First-principles data

HgInPTe (R3m) by r2SCAN+D3(BJ) => density of states within about 0.2 eV of the Fermi energy 0.026 states/eV per atom